First-principles data

| formula | symmetry | case | functional | result |
|---|---|---|---|---|
| BaInBi$_{4}$ | F$\bar{4}$3m, no. 216 | magnesium-on-indium substitution, 1 out of 4 | r2SCAN | substitution energy E$_{sub}$ 0.6 eV |
| TiV$_{2}$Ta$_{3}$Ge$_{3}$ | Amm2, no. 38 | - | r2SCAN | total magnetic moment per atom 0.4 μB/atom |
| Y$_{6}$Ru$_{5}$Ag(001) slab | Immm, no. 71 | 7.2-Å-thick slab | PET-MAD-S 1.6 (machine-learned potential) | specific surface energy 1.8 J/m² |
| Y$_{2}$HfGa$_{2}$(100) slab | P4/mbm, no. 127 | 14.5-Å-thick slab | HSE12s | computed energy gap 0.0 eV |